r2SCAN with HSE06 band edges gives the HfSr–a-HfO2 interface (remark: a learned potential made the glass; doubtful) a hole barrier of 4.55 eV.
r2SCAN+rVV10 with HSE06 band edges predicts that Bi2Te3 on SiH has an electron barrier from the lower sheet into the upper of -2.36 eV.
r2SCAN+rVV10 with HSE06 band edges gives AgAlSe2(110) on top of CaF2(111) a valence offset (film less substrate) of 4.48 eV and a conduction offset (film less substrate) of -2.71 eV.
r2SCAN+rVV10 gives WS2(0001) with a NdTe(100) overlayer (remark: this method failed a lab check: work of separation) a work of separation of 0.471 J/m².
HSE gives Zn2SiO4 (Pbca, orthorhombic) a complexity factor of the electrons in HSE06 of 1, an electron mass in HSE06, in the lightest direction of 0.37 mₑ, an electron mass in HSE06, in the heaviest direction of 0.41 mₑ, a least vertical distance from the electrons' band to the next, near its edge, in HSE06 of 1.57 eV, an assured complexity factor of the electrons in HSE06 of 1 and an assured density-of-states mass of the electrons in HSE06 of 0.38 mₑ.
r2SCAN+rVV10 predicts that Ta2B(211) with a V(100) overlayer, fit 2 has a work of separation of 4.74 J/m², a shortest distance across of 2.17 Å and a contact potential of -0.757 eV.
r2SCAN+rVV10 gives Sr3BiN(110) with a ScSb(100) overlayer a shortest distance across of 3.18 Å and an interface dipole of 2.19 eV.
r2SCAN+rVV10 gives TaAs(001) with a Pb(100) overlayer a shortest distance across of 3.16 Å and a contact potential of -0.459 eV.